HSE06 predicts that ordered In1.5Ga0.5Se0.5S2.5 (space group P3m1, No. 156) has a calculated minimum vertical gap between the valence and conduction bands of 1.45 eV and a calculated E_g (with SOC) of 1.18 eV.
r2SCAN predicts that the (001) surface of Cu2Sb-type MnAlGe (space group P4/nmm) has an electron work function of 4.7 eV.
r2SCAN predicts that CsRuIrSi2 (space group I-4m2, No. 119) has an E_f of -0.4 eV atom⁻¹.
r2SCAN gives LaCu6Ti8O24 (space group Pmmm) (remark: the magnetic order is undecided) a largest atomic magnetic moment of 0.65 μ_B, a volume magnetization μ_0M of 0.03 T and a min(E_non-FM) − E_FM of -4.9 meV per magnetic atom.
r2SCAN gives a (11-1)-oriented surface of lanthanum dioxide carbonate (space group C2/c, No. 15) an E_surf of 0.9 J m⁻².
r2SCAN gives La2MnHfW6O24 (space group P1, No. 1) (remark: the magnetic order is undecided) a total magnetic moment per atom of 0.1 μB per atom.
HSE06 gives AcP (space group R-3m) a calculated electronic band gap of 0.7 eV.
r2SCAN gives Ca16Y24ZnGe23 (space group Amm2, No. 38) (remark: the magnetic order is undecided) a total magnetic moment per atom of 0.1 μB per atom.